Simulation summary

Task: estimate the MS2 result for NiCl₂ [No. 186] (remark: doubtful).
Answer: electron effective mass 1.54 electron masses

Task: estimate the r2SCAN result for neutral Ir(Y) in Y₂Ir₃Zn [No. 166] (24-atom simulation cell, with respect to the elemental phases).
Answer: formation energy 2.6 eV

Task: estimate the r2SCAN result for a (110)-oriented Zr₅Ru surface [No. 123] (6.9 Å thin film).
Answer: mean distance to the nearest neighbour 2.894 Å, distance between the film's outermost nuclei 4.593 Å and shortest distance between two atoms 2.697 Å

Task: estimate the PBEsol result for LaCu₂P₂ [No. 139].
Answer: bulk modulus 110 GPa